Simulation summary

Within G0W0@ωB97X-D3(BJ)//ωB97X-D3(BJ), gaseous TeCl2 (name: tellurium dichloride) (remark: not checked against measurements) is found to have a binding energy of occupied level 2 (counted from the highest, with levels of like energy grouped) of 12.0 eV, a binding energy of occupied level 3 (counted from the highest, with levels of like energy grouped) of 12.2 eV, a binding energy of occupied level 4 (counted from the highest, with levels of like energy grouped) of 13.0 eV, a binding energy of occupied level 5 (counted from the highest, with levels of like energy grouped) of 13.5 eV, a binding energy of occupied level 6 (counted from the highest, with levels of like energy grouped) of 14.3 eV and a binding energy of occupied level 7 (counted from the highest, with levels of like energy grouped) of 19.9 eV.
gaseous SnMe3(O2CH) (name: (formato)trimethyltin) was studied in G0W0@ωB97X-D3(BJ)//ωB97X-D3(BJ) (remark: not checked against measurements), where its binding energy of occupied level 2 (counted from the highest, with levels of like energy grouped) equals 10.5 eV, its binding energy of occupied level 3 (counted from the highest, with levels of like energy grouped) equals 10.8 eV, its binding energy of occupied level 4 (counted from the highest, with levels of like energy grouped) equals 11.4 eV, its binding energy of occupied level 5 (counted from the highest, with levels of like energy grouped) equals 11.7 eV, its binding energy of occupied level 6 (counted from the highest, with levels of like energy grouped) equals 14.2 eV and its binding energy of occupied level 7 (counted from the highest, with levels of like energy grouped) equals 14.5 eV.
Within G0W0@ωB97X-D3(BJ)//ωB97X-D3(BJ), gaseous ZnHF (name: fluorohydridozinc) (remark: not checked against measurements) is found to have a binding energy of occupied level 2 (counted from the highest, with levels of like energy grouped) of 13.5 eV, a binding energy of occupied level 3 (counted from the highest, with levels of like energy grouped) of 14.2 eV, a binding energy of occupied level 4 (counted from the highest, with levels of like energy grouped) of 18.4 eV, a binding energy of occupied level 5 (counted from the highest, with levels of like energy grouped) of 18.6 eV and a binding energy of occupied level 6 (counted from the highest, with levels of like energy grouped) of 34.6 eV.
gaseous ZnMe(hfac) (name: (hexafluoroacetylacetonato)(methyl)zinc) was studied in G0W0@ωB97X-D3(BJ)//ωB97X-D3(BJ) (remark: not checked against measurements), where its binding energy of occupied level 2 (counted from the highest, with levels of like energy grouped) equals 10.6 eV, its binding energy of occupied level 3 (counted from the highest, with levels of like energy grouped) equals 11.2 eV, its binding energy of occupied level 4 (counted from the highest, with levels of like energy grouped) equals 12.7 eV, its binding energy of occupied level 5 (counted from the highest, with levels of like energy grouped) equals 13.8 eV, its binding energy of occupied level 6 (counted from the highest, with levels of like energy grouped) equals 14.2 eV and its binding energy of occupied level 7 (counted from the highest, with levels of like energy grouped) equals 15.1 eV.
Within G0W0@ωB97X-D3(BJ)//ωB97X-D3(BJ), gaseous SnClBr3 (name: tribromochlorotin) (remark: not checked against measurements) is found to have a binding energy of occupied level 2 (counted from the highest, with levels of like energy grouped) of 11.7 eV, a binding energy of occupied level 3 (counted from the highest, with levels of like energy grouped) of 12.3 eV, a binding energy of occupied level 4 (counted from the highest, with levels of like energy grouped) of 13.6 eV, a binding energy of occupied level 5 (counted from the highest, with levels of like energy grouped) of 13.8 eV, a binding energy of occupied level 6 (counted from the highest, with levels of like energy grouped) of 17.1 eV and a binding energy of occupied level 7 (counted from the highest, with levels of like energy grouped) of 24.7 eV.
gaseous InMe(PH3) (name: methyl(phosphine)indium) was studied in G0W0@ωB97X-D3(BJ)//ωB97X-D3(BJ) (remark: not checked against measurements), where its binding energy of occupied level 2 (counted from the highest, with levels of like energy grouped) equals 10.2 eV, its binding energy of occupied level 3 (counted from the highest, with levels of like energy grouped) equals 12.1 eV, its binding energy of occupied level 4 (counted from the highest, with levels of like energy grouped) equals 13.0 eV, its binding energy of occupied level 5 (counted from the highest, with levels of like energy grouped) equals 14.3 eV, its binding energy of occupied level 6 (counted from the highest, with levels of like energy grouped) equals 20.8 eV and its binding energy of occupied level 7 (counted from the highest, with levels of like energy grouped) equals 21.4 eV.
Within G0W0@ωB97X-D3(BJ)//ωB97X-D3(BJ), gaseous SrMe2 (name: dimethylstrontium) (remark: not checked against measurements) is found to have a binding energy of occupied level 2 (counted from the highest, with levels of like energy grouped) of 7.8 eV, a binding energy of occupied level 3 (counted from the highest, with levels of like energy grouped) of 11.9 eV and a binding energy of occupied level 4 (counted from the highest, with levels of like energy grouped) of 19.7 eV.
gaseous InCl3(OMe2) (name: trichloro(dimethyl ether)indium) was studied in G0W0@ωB97X-D3(BJ)//ωB97X-D3(BJ) (remark: not checked against measurements), where its binding energy of occupied level 2 (counted from the highest, with levels of like energy grouped) equals 11.5 eV, its binding energy of occupied level 3 (counted from the highest, with levels of like energy grouped) equals 11.8 eV, its binding energy of occupied level 4 (counted from the highest, with levels of like energy grouped) equals 12.3 eV, its binding energy of occupied level 5 (counted from the highest, with levels of like energy grouped) equals 12.6 eV, its binding energy of occupied level 6 (counted from the highest, with levels of like energy grouped) equals 12.7 eV and its binding energy of occupied level 7 (counted from the highest, with levels of like energy grouped) equals 13.8 eV.